DFT results

Compound; Space group; System; Functional; Remark; Result
Ta2Mo3 intermetallic; R-3m; -; PBEsol; -; "in-plane ρλ product 8.243 10⁻¹⁶ Ω m²; ρλ along the c-axis 10.56 10⁻¹⁶ Ω m²; ν_H 0.319; polycrystalline P-wave velocity 5.418 km s⁻¹; aggregate shear-wave velocity V_S 2.794 km s⁻¹; Debye characteristic temperature from elastic data 368.4 K"
bcc Rb; -; under biaxial strain of -0.8% in the (001) plane; PBEsol; -; "in-plane ρλ product 25.02 10⁻¹⁶ Ω m²; ρλ along the c-axis 25.08 10⁻¹⁶ Ω m²"
niobium aluminum carbide NbAlC2; P3m1; -; PBEsol; doubtful: the cell's symmetry or starting geometry may have kept it from a lower structure; "in-plane ρλ product 21.97 10⁻¹⁶ Ω m²; ρλ along the c-axis 14.17 10⁻¹⁶ Ω m²"
PtAg intermetallic; P4/mmm; -; LDA; -; "in-plane ρλ product 6.595 10⁻¹⁶ Ω m²; ρλ along the c-axis 14.07 10⁻¹⁶ Ω m²"
BInP2; R-3m; -; PBEsol; -; in-plane ρλ product 8.120 10⁻¹⁶ Ω m²
AlB2-type B2Y; P6/mmm; -; PBEsol; -; "in-plane ρλ product 10.17 10⁻¹⁶ Ω m²; ρλ along the c-axis 14.19 10⁻¹⁶ Ω m²"
Ta2CuAl intermetallic; P4/mmm; -; PBEsol; -; "in-plane ρλ product 8.144 10⁻¹⁶ Ω m²; ν_H 0.325; polycrystalline P-wave velocity 4.747 km s⁻¹; aggregate shear-wave velocity V_S 2.417 km s⁻¹; Debye characteristic temperature from elastic data 323.7 K"
Mo; -; uniaxially strained by +2% along [111]; PBE; -; "in-plane ρλ product 5.945 10⁻¹⁶ Ω m²; ρλ along the c-axis 5.879 10⁻¹⁶ Ω m²"
tetragonal H2Hf; -; -; PBEsol; -; "in-plane ρλ product 19.19 10⁻¹⁶ Ω m²; ρλ along the c-axis 17.68 10⁻¹⁶ Ω m²"
IrCuIn2 intermetallic; P4/mmm; -; PBEsol; -; "in-plane ρλ product 11.96 10⁻¹⁶ Ω m²; ρλ along the c-axis 14.30 10⁻¹⁶ Ω m²"
hafnium tungsten nitride HfWN2; P-6m2; -; optB86b-vdW; -; "in-plane ρλ product 31.78 10⁻¹⁶ Ω m²; ρλ along the c-axis 165.9 10⁻¹⁶ Ω m²"
alpha-NbPd3; -; -; r2SCAN; -; "in-plane ρλ product 11.54 10⁻¹⁶ Ω m²; ρλ along the c-axis 19.48 10⁻¹⁶ Ω m²"
iridium platinum silicide IrPtSi2; P4/mmm; -; PBEsol; -; "in-plane ρλ product 7.804 10⁻¹⁶ Ω m²; ρλ along the c-axis 5.131 10⁻¹⁶ Ω m²"
W; -; under biaxial strain of -2% in the (001) plane; LDA; -; "in-plane ρλ product 6.991 10⁻¹⁶ Ω m²; ρλ along the c-axis 7.219 10⁻¹⁶ Ω m²"
tungsten silicide WSi; P-6m2; -; PBEsol; -; "in-plane ρλ product 20.72 10⁻¹⁶ Ω m²; ρλ along the c-axis 13.69 10⁻¹⁶ Ω m²"
alpha-Ti; P63/mmc; under biaxial strain of -2.4% in the (0001) plane; PBE; -; "in-plane ρλ product 13.73 10⁻¹⁶ Ω m²; ρλ along the c-axis 9.746 10⁻¹⁶ Ω m²; energy relative to the unstrained structure 12.76 meV per atom; direction-averaged in-plane stress σ_ip (positive for tension) -5.006 GPa"
D022 Al3Ti; I4/mmm; P = 6 GPa; PBEsol; -; "in-plane ρλ product 13.75 10⁻¹⁶ Ω m²; ρλ along the c-axis 14.56 10⁻¹⁶ Ω m²"
Cu; -; uniaxial ε_[111] = +3%, ε_⊥ = 0; PBE; -; "in-plane ρλ product 6.860 10⁻¹⁶ Ω m²; ρλ along the c-axis 6.940 10⁻¹⁶ Ω m²; energy relative to the unstrained structure 7.560 meV per atom; uniaxial stress (+ tensile, − compressive) 6.524 GPa"
CsCl-type AlRh; -; uniaxially strained by -0.5% along [111]; PBEsol; -; "in-plane ρλ product 16.72 10⁻¹⁶ Ω m²; ρλ along the c-axis 17.14 10⁻¹⁶ Ω m²; energy relative to the unstrained structure 0.328 meV per atom; uniaxial stress (+ tensile, − compressive) -1.568 GPa"
tantalum carbide TaC2; P6/mmm; -; r2SCAN; -; "in-plane ρλ product 4.741 10⁻¹⁶ Ω m²; ρλ along the c-axis 4.447 10⁻¹⁶ Ω m²"
merenskyite (PdTe2); -; -; r2SCAN; -; "in-plane ρλ product 13.72 10⁻¹⁶ Ω m²; ρλ along the c-axis 15.36 10⁻¹⁶ Ω m²"
Ge2MoSi2W; P4mm; -; PBEsol; -; "in-plane ρλ product 55.70 10⁻¹⁶ Ω m²; ρλ along the c-axis 37.55 10⁻¹⁶ Ω m²; ν_H 0.176; polycrystalline P-wave velocity 6.747 km s⁻¹; aggregate shear-wave velocity V_S 4.231 km s⁻¹; Debye characteristic temperature from elastic data 574.5 K"
tantalum nitride TaN; P63mc; -; r2SCAN; -; "in-plane ρλ product 46.89 10⁻¹⁶ Ω m²; ρλ along the c-axis 47.13 10⁻¹⁶ Ω m²; energy relative to the WC-type phase 430.5 meV per atom"
body-centered cubic Li; -; (111) plane strained biaxially by -2.25%, remaining dimensions unchanged; r2SCAN; -; "in-plane ρλ product 9.329 10⁻¹⁶ Ω m²; ρλ along the c-axis 9.449 10⁻¹⁶ Ω m²; energy relative to the unstrained structure 2.047 meV per atom; direction-averaged in-plane stress σ_ip (positive for tension) -0.769 GPa"
TiRhAl2; P3m1; on the lattice of TiAgAl2; r2SCAN; -; "in-plane ρλ product 9.357 10⁻¹⁶ Ω m²; ρλ along the c-axis 13.45 10⁻¹⁶ Ω m²"
hafnium zirconium nitride HfZrN2; P-6m2; -; PBEsol; -; "in-plane ρλ product 27.73 10⁻¹⁶ Ω m²; ρλ along the c-axis 6.537 10⁻¹⁶ Ω m²; ν_H 0.249; polycrystalline P-wave velocity 6.782 km s⁻¹; aggregate shear-wave velocity V_S 3.922 km s⁻¹; Debye characteristic temperature from elastic data 572.6 K"
TiAg intermetallic; P4/nmm; -; PBEsol; -; "in-plane ρλ product 11.16 10⁻¹⁶ Ω m²; ρλ along the c-axis 19.33 10⁻¹⁶ Ω m²"
AuIn2 intermetallic; Fm-3m; under biaxial strain of +2% in the (111) plane; PBEsol; -; "in-plane ρλ product 11.49 10⁻¹⁶ Ω m²; ρλ along the c-axis 12.09 10⁻¹⁶ Ω m²; direction-averaged in-plane stress σ_ip (positive for tension) 2.216 GPa"
CuRh intermetallic; P-3m1; lattice fixed to that of RuRh; PBEsol; -; "in-plane ρλ product 6.325 10⁻¹⁶ Ω m²; ρλ along the c-axis 8.556 10⁻¹⁶ Ω m²"
hcp Y; P63/mmc; at 4.5 GPa; PBEsol; -; "in-plane ρλ product 12.19 10⁻¹⁶ Ω m²; ρλ along the c-axis 5.446 10⁻¹⁶ Ω m²"
hcp Hf; -; P = 1 GPa; PBEsol; -; "in-plane ρλ product 15.09 10⁻¹⁶ Ω m²; ρλ along the c-axis 11.19 10⁻¹⁶ Ω m²"
rock-salt TaC; Fm-3m; -0.8% biaxial strain in the (001) plane; PBEsol; -; "in-plane ρλ product 6.772 10⁻¹⁶ Ω m²; ρλ along the c-axis 6.915 10⁻¹⁶ Ω m²; energy relative to the unstrained structure 3.595 meV per atom; direction-averaged in-plane stress σ_ip (positive for tension) -6.897 GPa"